DFT results

The Ge_{Si}-S_{O} complex in quartz (O2Si) (P3221) (charge +1, spin 1/2, about C1 symmetry, nucleus: Ge with 3 O at 1.70 to 1.72 Å and 1 S at 2.25 Å, part of the defect, 2.25 Å from the atom with the most spin) was studied in DFT-HSE06, where its ⁷³Ge quadrupolar coupling constant equals -43.8 MHz, its quadrupolar asymmetry parameter ηQ equals 0.27, its Voronoi atomic spin population ρ equals -0.003 electrons, its PAW-sphere s spin population of the atom equals -0.003 electrons and its site-projected net spin of p character (PAW sphere) equals -0.009 electrons.
A Hf atom (in C12H35HfN4; bonded to 4 N, and to O of the surface) of reacted Hf(NEtMe)4 (turned into C12H35HfN4 (with H3 from the slab, on O)) on TiN(111) covered by 2/3 ML O + 1/3 ML OH, both on the N sites that continue the bulk lattice (coverage 0.62 per nm²) was studied in RPBE ΔSCF on r2SCAN+rVV10 geometries (remark: not checked against measurements; an idealized termination; other products may be lower; less sure for a transition metal in a compound), where its core-level Hf 4f7/2 binding-energy shift (relative to Hf bonded to 4 N in gaseous Hf(NEtMe)4, after adding the adsorbate-free surface's work function) equals 0.33 eV.
Within r2SCAN with half a core hole, an O atom (neighbours In at 2.11 Å (which has 6 O), In at 2.11 Å (6 O), In at 2.27 Å (6 O), In at 2.64 Å (6 O)) in amorphous In2O3 (a-In2O3) (defect-free, quenched sample 5, 1 eV broadening, energy scale calibrated to ZnO's measured peak) (remark: such values missed their lab check; a learned potential made the glass) is found to have an oxygen K-edge XAS onset (0.25 Mb cross-section threshold) of 530.99 eV, an O K-edge XAS centroid (528–548 eV) of 538.07 eV, an oxygen K-edge absorption peak energy (1st of 3 peaks) of 533.1 eV, an energy position of oxygen K-edge XANES peak 2 of 3 of 535.5 eV and an O K-edge XANES peak position (peak 3 of 3) of 539.7 eV.
Within r2SCAN+rVV10, an F atom (bonded to Mo; F-Mo 1.86 Å; one of 2 alike) of intact adsorbed MoF6 on pristine Al(111) (coverage 0.91 per nm²) (remark: at best metastable, as a reacted form is lower) is found to have a perpendicular height above the outermost heavy atom of the adsorbate-free substrate of 4.4 angstrom.
Within DFT-HSE06, the V_{B}-H_{i} complex in BN (F-43m) (charge +1, spin 3/2, about C3v symmetry, nucleus: N with 3 B at 1.53 Å, with the most spin, mean of 3 alike) (remark: a state with opposed spins is lower; not HSE06's ground state) is found to have a smallest-magnitude principal value of the ¹⁴N hyperfine tensor of -0.20 MHz, a principal component of A(¹⁴N) with the second-largest magnitude of -0.23 MHz, a ¹⁴N HFC tensor principal value of greatest magnitude of 36.8 MHz and a core spin-polarisation contribution to the ¹⁴N Fermi contact term of -12.4 MHz.
Within PBEsol ΔSCF on HSE06 geometries, a Si atom (bonded to 4 O at 1.59 to 1.65 Å; 3.3 Å from the defect's centre; 2.0 Å into the amorphous SiO2 from the interface) at a Si dangling bond (backed by three C) (charge 0; spin moment 1 μB; 0.4 Å into the 4H-SiC from the interface) in a stack of heterostructure of SiO2 on 4H-SiC with (1-100) substrate orientation (remark: atoms' shifts narrowly missed their lab check; one small model of the interface; the mean of any spin-split line; the frozen core made Si's shifts 12% too large in test molecules) is found to have a ΔBE (Si 2p, same atom, with defect minus without) of -0.03 eV.
B_Ta in a-Ru37Ta37N26 (mean over sites) was studied in RPBE on r2SCAN geometries (remark: not checked against measurements; a learned potential made the glass; some hops differ from the host atom's; only 1 site gave a value; sites were chosen for an easy hop of the host's atom), where its binding energy with an adjacent tantalum vacancy, positive when binding is favorable equals 0.54 eV and its relative activation energy for vacancy hopping vs Ta (barrier difference less binding) equals -1.62 eV.
A Si dangling bond (backed by two Si and one Ge, a centre of the Pb family) with added F near the interface of SiO2 on Si0.75Ge0.25(001) strained to Si (0.9 Å into the Si0.75Ge0.25 from interface 1) was studied in HISS (remark: one site in one model; the site was built around H, so may be tight; a lower structure may be missing; not checked against measurements), where its passivation reaction energy Er (products minus reactants) using F2 molecules as the reference, with the Fermi level halfway between the Si0.75Ge0.25 band edges equals -5.09 eV and its passivation reaction energy (negative if exothermic) from HF, releasing 1/2 H2, Fermi level at mid-gap of Si0.75Ge0.25 equals -2.05 eV.
An O atom (neighbours Ga at 1.84 Å (which has 4 O), Zn at 1.99 Å (4 O), In at 2.11 Å (6 O); 2.58 Å from the defect) at an O vacancy (charge 0; the missing O was bonded to 2 Ga and 1 Zn; nearest metals Ga at 1.5 Å, Ga at 1.6 Å, Zn at 2.2 Å, Zn at 3.6 Å and Zn at 3.6 Å) in amorphous oxide with a metal composition of In:Ga:Zn = 1:4:1 was studied in DFT-r2SCAN (remark: not checked against measurements; a learned potential made the glass; with the core hole its sign may differ), where its O 1s binding energy shift in the initial-state approximation, relative to the O mean in the pristine film equals -0.15 eV and its initial-state contribution to the O 1s binding energy shift, referenced to the same atom with no defect present equals 0.62 eV.
Within PBEsol on HSE06 geometries, Mg on Al's site next to Zr on Al's site in α-Al2O3 (R-3c) (charge +1, spin 1/2, about C1 symmetry, nucleus: O with 3 Al at 1.84 to 2.02 Å and 1 Mg at 2.37 Å, with the most spin) is found to have a ¹⁷O hyperfine coupling (Axx + Ayy + Azz)/3 of -25.9 MHz, an electron–nuclear dipolar coupling constant T for ¹⁷O (A∥ = A_iso + 2T) of -67.8 MHz, a ¹⁷O nuclear quadrupole coupling e²Qq/h of -6.49 MHz and a Voronoi atomic spin population ρ of 0.436 electrons.
Within DFT-r2SCAN, vacancy-mediated migration of calcium in RuTi (Pm-3m) (starting from Ca on Ru's site and a vacancy of Ru, whose lowest pair has Ca moved to Ti's site) (remark: not checked against measurements; a structure wasn't relaxed in its final electronic state; an upper bound; activation energies built on it missed their lab check) is found to have a 3D migration barrier of 4.31 eV and a maximum saddle-point energy of the dopant-moving jumps, with the lowest dopant–vacancy pair as zero of 1.18 eV.
SiC (F-43m) (in compression along [110], other stresses relaxed) was studied in DFT-r2SCAN (remark: past the first instability in r2SCAN), where its min. Si-C distance at max. stress (neighbors defined at zero strain) equals 1.79 angstrom and its largest separation of initially neighbouring silicon and carbon atoms at the highest stress reached equals 1.84 angstrom.
An O atom (bonded to 2 Si at 1.60 to 1.61 Å with an angle of 130°; 5.0 Å from the defect's centre; 1.5 Å into the amorphous SiO2 from the interface) at an O vacancy (charge 0; 5.1 Å into the amorphous SiO2 from the interface) in a stack of SiO2 on the Si3N4 substrate was studied in PBEsol ΔSCF on HSE06 geometries (remark: atoms' shifts narrowly missed their lab check; one small model of the interface), where its O 1s chemical shift from the average binding energy in the bulk-like region of the amorphous SiO2 in the absence of the defect equals -0.17 eV, its initial-state part of ΔEB(O 1s) w.r.t. the mean EB of interior sites in amorphous SiO2 with the defect absent equals -0.03 eV and its final-state contribution to the O 1s core-level shift relative to the mean line inside defect-free amorphous SiO2 equals -0.14 eV.
Within PBEsol on HSE06 geometries, a Sn_{Al} center in AlN (charge 0, spin 1/2, about Cs symmetry, nucleus: N with 3 Al at 1.89 to 1.91 Å and 1 Sn at 2.10 Å, 2.1 Å from the atom with the most spin) (remark: this charge is never the stable one) is found to have an isotropic part of the nitrogen-14 hyperfine tensor of 17.8 MHz, an axial part b of the ¹⁴N hyperfine interaction (A∥ = a_iso + 2b) of 0.96 MHz, a ¹⁴N NQCC of 1.44 MHz and a Voronoi atomic spin population ρ of 0.022 electrons.
Within HSE06 on r2SCAN geometries, a Zn atom (bonded to 4 O; 3.80 Å from the defect) at an O vacancy (charge 0; the missing O was bonded to 1 Ga and 3 Zn; nearest metals Zn at 1.6 Å, Zn at 1.7 Å, Ga at 1.8 Å, Zn at 2.3 Å and Zn at 3.5 Å) in amorphous Ga-Zn oxide (Ga:Zn = 1:2) (remark: such values missed their lab check; a learned potential made the glass) is found to have a C_Q (e²qQ/h) of ⁶⁷Zn of -22.4 MHz.
a near-interface Ge dangling bond with three Ge back-bonds at Al2O3/Ge(001) (0.6 Å into the Ge from interface 2, the lower (001) face of Ge against Al2O3, total charge 0, reaction: Ge• + H2 → Ge-H + H) was studied in r2SCAN+rVV10 (remark: one path at one site in one model; an end point may not be fully relaxed; not checked against measurements), where its reaction energy ΔEr with non-interacting reactants and non-interacting products equals 1.63 eV.
Within rev-vdW-DF2, Al(MeC(NMe)2)I2 adsorbed on Al-terminated NiAl(100) (Me-amd: N,N'-dimethylacetamidinate) (remark: a bond is so stretched that an adsorbate may be little more than its pieces) is found to have a r(Al–C) within the adsorbate of 2.52 angstrom and an adsorbate C–C bond length of 1.52 angstrom.
a bilayer of α-In2Se3-type In2S3 (fourfold side up) on α-In2Se3-type In2S3 (fourfold side down) midway between AbBcA BaCcB and AbBcA CbAaC stacking (under a vertical pressure of 4 GPa, sites lettered from the bottom, anions in capitals) was studied in r2SCAN+rVV10 (remark: not checked against measurements; a layer's own planes slip at some shifts, so it may keep its form only by symmetry), where its energy (enthalpy) relative to AbBcA BaCcB stacking equals 63.11 meV per unit cell and its perpendicular distance between facing atomic planes of neighbouring layers equals 2.676 angstrom.
A Pd_{Ga} center in β-Ga2O3 (C2/m) (octahedral Ga site, charge +1, no free-carrier scattering, 1e20 defects/cm³, axes b < c < a) was studied in HSE06 (partly with r2SCAN force constants) + T-matrix and Boltzmann transport (remark: the same calculation in r2SCAN missed its lab check on dopants that give free carriers; the defect's scattering is probably a little low), where its lattice contribution to the thermal conductivity parallel to a at 300 K equals 11.8 W/m-K, its κph (∥ b, T = 300 K) equals 18.8 W/m-K and its κph (⊥ ab, T = 300 K) equals 15.8 W/m-K.
Within HISS, O_i close to the Si(001)–SiO2 boundary (7.0 Å into the Si from interface 1, bonded to 2 Si at charge 0, Fermi level at the VBM of Si, against O2 molecules) (remark: one site in one model; not checked against measurements) is found to have a formation energy (q = 0) of -2.95 eV.
NH3-mediated water attack that cleaves the Si–O bond of Si(OSiH3)(CH3)2-OSiH3 (a molecular model of a low-κ organosilicate) in aqueous solution (3 further explicit waters, etchant at 1 mol/L, associative path) was studied in r2SCAN-D4/SMD//B3LYP-D4 (remark: this method missed its lab check; the change with temperature is unreliable), where its per-bond log10 TST rate (rate in s⁻¹) for 1 M etchant at T = 80 °C equals -0.9.
Within r2SCAN with HSE06 band edges, a Ti_{i} center in ordered Mg0.25Zn0.75Se (P-43m) (an ordered alloy) (remark: a lower state may be missing; less sure for a partly filled d or f shell; the host's gap may be too narrow) is found to have an E(+1/+2) - E_VBM of 1.58 eV and an E_CBM - E(+1/+2) of 1.06 eV.
Within transition-state theory on RPBE with r2SCAN+rVV10's prefactor, a single Co adatom on Ta(110) with Mo in a quarter of its top layer (remark: not checked against measurements; functionals disagree on its spin; the added element's arrangement is assumed) is found to have a single-path hopping rate in the most favourable direction at 25 °C of 57 s⁻¹, a single-path hopping rate in the most favourable direction at 100 °C of 8000 s⁻¹, a single-path hopping rate in the most favourable direction at 250 °C of 2.3e+06 s⁻¹ and a single-path hopping rate in the most favourable direction at 400 °C of 5.1e+07 s⁻¹.
CH2C(a) → CHC(a) + H(a) on the Ir(111) surface with a preadsorbed nitrogen density of 3.9 atoms/nm² (1.03 nm² cell) was studied in harmonic transition-state theory on r2SCAN+rVV10//rev-vdW-DF2 (remark: the same calculation in rev-vdW-DF2 missed its lab check on clean surfaces' barriers), where its log10 kf(200 °C) in s⁻¹ equals -3.3, its log10 kf(300 °C) in s⁻¹ equals -0.4, its log10 kf(400 °C) in s⁻¹ equals 1.7 and its log10 of the reverse rate coefficient in s⁻¹ per surface site at 300 °C, for unit coverages of the reacting species equals 4.8.
Within r2SCAN+rVV10, antipolar orthorhombic Pbca ZrO2 with a cerium cation fraction of 6.25% (clamped to the polar phase's (001) plane at +2% biaxial strain, in its own lowest orientation, one quasi-random Zr30Ce2O64 cell) is found to have a mean Bader charge on Ce atoms of 2.41 e, a mean Bader charge on Zr atoms of 2.69 e and a mean Bader charge on O atoms of -1.34 e.
The Mn_{Ga}-S_{N} complex in GaN (charge +1, spin 2, about Cs symmetry, nucleus: N with 4 Ga at 1.96 to 1.98 Å, 2.75 Å from the atom with the most spin) was studied in r2SCAN on HSE06 geometries (remark: in a test radical the isotropic part was over 25% off the all-electron value), where its isotropic part of the nitrogen-14 hyperfine tensor equals 4.04 MHz and its axial part b of the ¹⁴N hyperfine interaction (A∥ = a_iso + 2b) equals 0.53 MHz.
Within r2SCAN+rVV10, a B atom (bonded to 4 H and B; 2.5 Å above the adsorbate-free surface's top heavy atom) of intact adsorbed B2H6 on fluorinated monoclinic HfO2(001), with 7.6 bridging F per nm² (coverage 0.95 per nm²) (remark: one of several forms of this termination; the surface is metastable, as it has a lower form; at best metastable, as a reacted form is lower) is found to have a shortest B–H bond of 1.19 angstrom, a max. B-H bond distance of 1.32 angstrom and a bond length d(B-B) of 1.73 angstrom.
An Ir_{Ti} center in rutile (O2Ti) (net spin 0 μB at charge -1 and 1 μB at charge -2) was studied in HISS (remark: depends on the cell's size; this method missed its lab check), where its E(-2/-1) - E_VBM equals 3.38 eV and its E_CBM - E(-2/-1) equals 0.78 eV.
The recoil ejection of I from the surface of (2×1)-reconstructed Si(100) surface with one H per dimer atom, of which 1.7 per nm² are then replaced with I (kick along the outward normal to the I atom, which has 1 I-Si bond to the surface and is outermost, 1.18 nm² cell at 0 K, one trajectory after a recoil of 4.348 eV) was studied in r2SCAN molecular dynamics, where its restoring force on I at 20.59 fs equals 1.83 eV/Å, its restoring force on I at 42.59 fs equals 1.95 eV/Å, its restoring force on I at 71.19 fs equals 1.78 eV/Å, its restoring force on I at 104.19 fs equals 1.33 eV/Å and its restoring force on I at 150.39 fs equals 0.43 eV/Å.
An O atom (bonded to 2 In and 2 Zn; 2.71 Å from the defect) at interstitial H (charge +1; as a hydroxyl; nearest metals In at 2.4 Å, In at 2.6 Å, Zn at 2.8 Å, In at 2.8 Å and In at 2.8 Å) in non-crystalline In-Zn oxide of metal composition In:Zn = 5:1 was studied in HSE06 on r2SCAN geometries (remark: such values missed their lab check; a learned potential made the glass; the sign means little, as η is near 1), where its electric quadrupole coupling constant C_Q of the O-17 nucleus equals -3.74 MHz.
Within PBEsol ΔSCF on r2SCAN+rVV10 geometries, a C atom (in C8H21N2Si; bonded to 2 H, N and C; one of 4 alike) of reacted SiH2(NEt2)2 (split into C8H21N2Si (on O) and H (on Mo)) on p(2×1)-O/Mo(110) (0.5 ML, threefold hollow) (coverage 0.55 per nm²) (remark: its lab check passed, but had no case like this; other products may be lower) is found to have a C 1s binding energy (referenced to the Fermi level, calibrated to one measured line) of 285.56 eV.
Gd on Ga's site in Ga7AlAs8 (F-43m) (an ordered alloy, on the 24g site with 4 As neighbours at a mean 2.46 Å) was studied in DFT-HSE06, where its only stable charge state equals 0.00 e.